Calculated properties

formula & symmetry & theory & remark & magnetic moment [μB/atom] \\
\hline
tetragonal CaPtAl$_{6}$ & P4/mmm & r2SCAN & - & 0.00 \\
Ga2Te5 & I4/m & HSE06 & - & 0.00 \\
monoclinic Hf$_{8}$C$_{3}$N$_{2}$ & C2/m & r2SCAN & - & 0.00 \\
NaLuTi2O6 & Pmn21 & r2SCAN & - & 0.00 \\
triclinic Na$_{4}$Ge$_{2}$Se$_{5}$ & P$\bar{1}$ & r2SCAN+rVV10 & - & 0.00 \\
orthorhombic Lu$_{3}$Pd$_{2}$Ga$_{9}$ & Immm & r2SCAN & - & 0.00 \\
hexagonal LiMgSb & P6$_{3}$mc & r2SCAN+rVV10 & - & 0.00 \\
tetragonal Pd$_{14}$AgSb & P4/mmm & BEEF-vdW & - & 0.00 \\
tetragonal Ta$_{3}$Te$_{2}$ & I4/mmm & vdW-DF3-opt2 & - & 0.00 \\
orthorhombic La$_{2}$RhSi & Amm2 & r2SCAN & - & 0.00 \\
tetragonal TaBe$_{8}$Sn$_{3}$Si$_{4}$As$_{16}$ & I$\bar{4}$ & r2SCAN & the magnetic order is undecided & 0.03 \\
orthorhombic LiAuS & Fddd & r2SCAN+rVV10 & - & 0.00 \\
Sc3Mg3Pt2 & P4/mmm & r2SCAN & - & 0.00 \\
orthorhombic Ta$_{3}$S$_{2}$ & Aem2 & r2SCAN+rVV10 & - & 0.00 \\
hexagonal BaThCl$_{6}$ & P$\bar{6}$ & r2SCAN+rVV10 & - & 0.00 \\
Mg3Ag4Ga & R-3m & r2SCAN & - & 0.00 \\